Calculations on a Zn atom (bonded to 4 O; 2.53 Å from the defect) at an O vacancy (charge +2; the missing O was bonded to 1 In, 2 Ga and 1 Zn; nearest metals In at 2.4 Å, Ga at 2.5 Å, Zn at 2.5 Å, Ga at 2.7 Å and Ga at 3.3 Å) in amorphous InGaZnO4 of low density (5.53 g/cm³) with r2SCAN (remark: such values missed their lab check; a learned potential made the glass) yield a ⁶⁷Zn NQCC (C_Q) of -33.9 MHz and an asymmetry parameter η of the electric field gradient tensor of 0.36.
Calculations on the band of the O-H stretch of weakly hydrogen-bonded OH bonded to Si (one mode per cell) at the reacting site before the step O-H* + SiH3(NiPr2) → O-SiH3* + HNiPr2 on α-cristobalite SiO2(101) with 4.9 single silanols per nm² (1.6 nm² cell) with r²SCAN+rVV10 (remark: such values missed their lab check in r2SCAN+rVV10) yield a vibrational frequency in the harmonic approximation of 3697 1/cm and a harmonic freq. (deuterated, H → D) of 2693 1/cm.